Computed values

thermal ALD of NiSi on Ni/Si-terminated NiSi(111) from Ni(CO)4, then SiH4, then H2, doses: 10 Pa for 2 s then 100 Pa for 10 s then 100 Pa for 10 s, with 5 s purges by a mean-field microkinetic model on r2SCAN+rVV10//rev-vdW-DF2 (worse than guessing on published processes) (remark: this model missed its lab check; growth from the precursor alone may be false; the model has no sink for the precursor's carbon, so any that stays limits growth; self-limited growth, off the film's composition) -> net Ni atom uptake per ALD cycle at 300 °C 9.2 atoms/nm², net Si atom uptake per ALD cycle at 300 °C 18 atoms/nm²
GaAlSb2 (P-4m2), interstitial Na, an ordered alloy by DD-RSH-CAM (remark: a lower state may be missing; this method missed its lab check) -> highest stable charge q 1 e, lowest stable charge state q 0.00 e
polar orthorhombic (Pca21) ZrO2 with Ta on 6.25% of the cation sites and N on 3.12% of the anion sites, stress-free, one quasi-random Zr30Ta2O62N2 cell, uniform polarization reversal with oxygen crossing the cation planes, through Pbcm by r2SCAN+rVV10 -> average anion displacement during polarization switching, measured against the cations 0.695 Å, anion effective charge Z_eff averaged over its displacement -2.02 e
amorphous SiO2 surface with 1.4 free OH/nm², etch step (*O)2Si(OH)2 + H2O(g) → (*O)Si(OH)3 + *OH (H2O breaking the Si-O back bond, with a neighbouring group of the surface as the proton's relay; once the site has reacted with 1 H2O), at the Si that starts bonded to O at 1.61, O at 1.62, O at 1.63 and O at 1.63 Å, whose 1.63 Å bond breaks, 1.45 nm² cell by rev-vdW-DF2//r2SCAN+rVV10 (remark: not checked against measurements; one patch of a glass that a learned potential made; one site of one small amorphous model; the surface is metastable, as it has a lower form) -> E_ads = E(surface + reactant) − E(surface) − E(reactant) -0.56 eV, reaction energy from separated reactants to product -0.17 eV, product energy relative to the separated reactants at the best site found -0.46 eV
As_2O≡Ga• centre near the interface of Al2O3 on cation-terminated In0.5Ga0.5As(001), 0.5 Å into the In0.5Ga0.5As from interface 2, the lower cation-terminated (001) face of In0.5Ga0.5As against Al2O3, total charge 0, reaction: Ga-Cl + H2O → Ga-OH + HCl by HISS + transition-state theory with a kT/h prefactor (remark: one path at one site in one model; not checked against measurements) -> log10(k_forward [s⁻¹]), ZPE included, at 125 °C -6.6, log10(k_forward [s⁻¹]), ZPE included, at 400 °C 1.6
near-interfacial O_i defect in an a-Al2O3/a-InGa3Zn2O8 stack, 0.2 Å into the amorphous Al2O3 from interface 1, bonded to 1 Ga + 1 O at charge +1, bonded to 2 Ga + 1 Zn at charge -2 by TASK (remark: one site in one model; its depth differs with its charge; the same calculation in HSE06 missed its lab check) -> U_eff = E(q+1) + E(q−1) − 2E(q) at q = 0 0.22 eV, U_eff = E(q+1) + E(q−1) − 2E(q) at q = -1 -0.21 eV
the reaction C2* → 2 C* on Al-terminated Ni2Al3(10-11) by RPBE//rev-vdW-DF2 (remark: not checked against measurements) -> ΔE of reaction with adsorbates at infinite separation -1.27 eV
CHCOH* on Ir(100) by detailed balance with unit sticking on optB88-vdW//rev-vdW-DF2 (remark: the same calculation in rev-vdW-DF2 missed its lab check on binding energies) -> desorption rate constant at 200 °C, log10(k/s⁻¹) -26.1, desorption rate constant at 300 °C, log10(k/s⁻¹) -18.3, desorption rate constant at 400 °C, log10(k/s⁻¹) -12.9
bare Ru(0001) slab, one impact of a neutral 25 eV Ar atom, incident along the normal, on a line that passes 1.49 Å from Ru at the top and 1.54 Å from Ru at the top, slab at 0 K, depths below the host's highest atom, negative above it by r2SCAN molecular dynamics (remark: one trajectory, not a mean) -> slab KE at t = 1.2 fs 0.00 eV, slab KE at t = 7.1 fs 0.00 eV, slab KE at t = 13 fs 0.00 eV, slab KE at t = 19 fs 0.01 eV, slab KE at t = 25.4 fs 0.15 eV, slab KE at t = 31.9 fs 1.72 eV
A-type lanthanum(III) oxide, copper on the lanthanum site (CuLa), charge -1, spin 1/2, about Cs symmetry, nucleus: O with 1 Cu at 1.93 Å and 3 La at 2.37 to 2.49 Å, 1.93 Å from the atom with the most spin, mean of 2 alike by DFT-HSE06 -> integrated p spin density inside the atomic PAW sphere 0.054 electrons
trimolybdenum silicide (Pm-3n, No. 223), V_Si–C complex, C next to 6 Mo, including the vacancy's formation, C taken from CH4 with release of H2, removed Si referred to the pure element by DFT-r2SCAN (remark: not checked against measurements) -> energy of solution ΔE_sol (ZPE not included) 6.04 eV, E_sol (with ZPE) 5.42 eV
amorphous In-Ga oxide (In:Ga = 1:2), Ga atom (bonded to 5 O; 3.48 Å from the defect) at an O vacancy holding one H (charge -1; as H on metal; the missing O was bonded to 1 In and 3 Ga; nearest metals Ga at 1.7 Å, Ga at 1.9 Å, Ga at 2.2 Å, In at 2.5 Å and Ga at 3.4 Å) by DFT-r2SCAN (remark: not checked against measurements; a learned potential made the glass; it may ionize in a larger cell; metals trap two of the electrons, and in HSE06 such forms are almost never as stable as charge +1; without the cell's charged background, about 0.2 eV higher per unit of positive charge; with the core hole its sign may differ) -> ΔEB(Ga 1s, initial state) with respect to the pristine-film Ga average -0.44 eV, initial-state Ga 1s core-level binding energy shift relative to the same atom in the defect-free structure -0.24 eV
the reaction C2H6* → 2 CH3* on Sc/Si-terminated ScSi(010) (axes c < a < b) by harmonic transition-state theory on optB88-vdW//rev-vdW-DF2 (remark: the same calculation in rev-vdW-DF2 missed its lab check on barriers) -> log10(k1/s⁻¹), forward step, T = 200 °C -9.0, log10(k1/s⁻¹), forward step, T = 300 °C -5.3, log10(k1/s⁻¹), forward step, T = 400 °C -2.7, log10 of the reverse rate constant in s⁻¹ at 300 °C, per site at unit coverages -8.1, common logarithm of the reaction probability per molecule striking the surface from the gas at 300 °C -16.5
Al2O3 (amorphous, 7.2 surface OH per nm²), C atom (in a molecule with no bond to the surface; bonded to H, N and 2 C; one of 2 alike) of intact adsorbed SiH3(NiPr2), coverage 0.90 per nm² by HSE06 ΔSCF on r2SCAN+rVV10 geometries (remark: its lab check passed, but had no case like this; one small patch, and a learned potential made the glass; the surface is metastable, as it has a lower form) -> C 1s BE (vs. E_vac of the adsorbate-free surface, one-point calibration to experiment) 290.97 eV
GaN (0001) terminated by OH on 75% of the top Ga sites and H2O on the other 25%, reaction O-H* + Si2Cl6 → O-Si(SiCl3)Cl2* + HCl (first ligand exchange; SiCl3 = trichlorosilyl), 1.05 nm² cell by rev-vdW-DF2//r2SCAN+rVV10 (remark: r2SCAN+rVV10 missed its lab check on barriers; the polar slab has an unscreened field) -> ΔETS with reactants at infinite separation as reference 0.17 eV, effective energy barrier including the desorption step (largest climb from any state to any later state) 0.75 eV
diamond cubic elemental silicon, gold–manganese defect pair (Au_Si–Mn_i), charge +1, spin 3/2, about C3v symmetry, nucleus: Si with 4 Si at 2.34 to 2.35 Å, 4.84 Å from the atom with the most spin, mean of 3 alike by PBEsol on HSE06 geometries (remark: may be spin-contaminated; sensitive to the k-mesh; the isotropic part lacks core polarization) -> isotropic HFCC of ²⁹Si -8.56 MHz, anisotropic ²⁹Si hyperfine constant b (A∥ = a + 2b) -1.27 MHz